Simulation summary

Task: estimate the HISS result for Al on Ga's site with added H near the interface of amorphous SiO2 on amorphous InGaZnO4 (2.6 Å into the amorphous InGaZnO4 from interface 1) (remark: one site in one model; shallow levels aren't counted).
Answer: equilibrium charge state over the entire bandgap of amorphous InGaZnO4 1 e

Task: estimate the r2SCAN result for oxygen vacancy with incorporated hydrogen near the interface between amorphous Al2O3 and the amorphous InGaZnO4 beneath it (5.1 Å into the a-Al2O3 from interface 2) (remark: one site in one model; shallow levels aren't counted; the passivant doesn't stay bonded at the defect; includes a wider rearrangement of the stack; its depth differs with its charge).
Answer: equilibrium charge state over the entire bandgap of amorphous InGaZnO4 3 e